Compound  Symmetry  System  Theory  Remark  Result
one adsorbed Hf atom on an Rh(100) substrate  -  -  transition-state theory on RPBE with r2SCAN+rVV10's prefactor  the same calculation in r2SCAN+rVV10 missed its lab check on barriers  hopping rate per path in the easiest direction at 25 °C 0.00028 s⁻¹; hopping rate per path in the easiest direction at 100 °C 0.41 s⁻¹; hopping rate per path in the easiest direction at 250 °C 1700 s⁻¹; hopping rate per path in the easiest direction at 400 °C 170000 s⁻¹
atomic B on the Cu(110) surface  -  1.8 B atoms/nm², most stable site  rev-vdW-DF2  this method missed its lab check on pure metals  B chemisorption energy (gas ref. BH3 − 3/2 H2, exothermic negative) 0.10 eV
non-crystalline GeSe2  -  reaction Se-Se + CH3OH → Se-OCH3 + H-Se of one molecule with one Se-Se bond, at one 2.34 Å bond picked as typical, with the attacked Se bonded to 1 Se and 1 Ge, and the leaving Se to 1 Se and 1 Ge at an angle of 98° to the bond  PBE0-D3(BJ) on r2SCAN+rVV10 geometries  barely checked against measurements; a learned potential made the glass; other bonds change too; probably about 0.2 eV too low, to judge by coupled cluster on molecules; counted from a lower form of the glass  saddle-point energy (isolated molecule + pristine glass taken as zero) 1.84 eV
cadmium telluride (CdTe)  F-43m  in uniaxial strain normal to (100), lateral lattice held  RPBE  -  true stress at 18% tensile strain 5.73 GPa; true stress at 21% tensile strain 6.37 GPa; true stress at 24% tensile strain 6.93 GPa
regular Ga atom (as a self-trapping site) near the interface of amorphous SiO2 on amorphous InGaZnO4  -  5.4 Å into the amorphous InGaZnO4 from interface 1, at a site bonded to 4 O, Fermi level at the VBM of amorphous InGaZnO4  hybrid DFT (HSE06)  one site in one model; not checked against measurements  E_form in charge state q = 0, referenced to the as-built neutral configuration 0.00 eV
wurtzite ZnO  P63mc  Mg on Zn's site next to a vacancy of O, net spin 0 μB at charge +2 and 1 μB at charge +1  DFT (r2SCAN)  one charge is never the lowest (negative U); the pair isn't bound at some charges; such barriers missed their lab check, and real ones can be far lower  classical hole capture barrier at charge +1 from the configuration coordinate diagram 0.00 eV
the (21-34) twin boundary in WC-type TaN  -  -  LDA + Landauer transport  the same calculation in r2SCAN missed its lab check on pure metals' clean boundaries; a lower structure may exist; sensitive to the cell, as the crystal has few channels; its magnetic state is unsure  spin-up resistance-area product 182 fΩ m²; spin-down specific resistance 182 fΩ m²
β-Si3N4(0001) with 6.0 NH2 and 6.0 NH per nm², then modified (NH2 replaced by Cl: 0.7 per nm²)  -  recoil ejection of SiCl from the surface, kick along the outward normal to the group SiCl as a whole, which has 3 Si-N bonds to the surface and whose Si lies 2.30 Å below the highest atom, 1.50 nm² cell at 0 K  r2SCAN molecular dynamics  not checked against measurements; a weaker kick already tears the group apart; the threshold for a recoil of one of its atoms alone could be quite different  threshold recoil energy (at which the Si leaves as Si) 36.4 eV